Calculations on Cu2HgSiTe2S2 (Fmm2) with HSE yield a formation energy referenced to the I4̄2m phases of Cu₂HgSiTe₄ and Cu₂HgSiS₄ of 44.29 meV per atom.